Calculated properties

| compound | space group | functional | result |
|---|---|---|---|
| TaAg$_2$KS$_4$ | I$\bar{4}$2m, no. 121 | r²SCAN+rVV10 | E$_f$ -0.84 eV per atom |
| SmIr2Si2 | I4/mmm | GGA-PBE | E$_f$ -1.06 eV per atom |
| Ta$_2$LiNaS$_4$ | Pnnm, no. 58 | r²SCAN | bulk modulus K 89 GPa |
| LiMnAlAs2 | P-4m2 | r²SCAN | highest magnetic moment on any atom 3.92 μB; magnetization 0.00 T; min(E$_{non}$-FM) − E$_{FM}$ -255 meV per magnetic atom |